parkerite-type Bi2Rh3Se2, substitutional phosphorus impurity at the selenium site (P_{Se}), 25% P
functional: DFT-LDA
DOS near EF (about ±0.4 eV): 0.497 states/eV per atom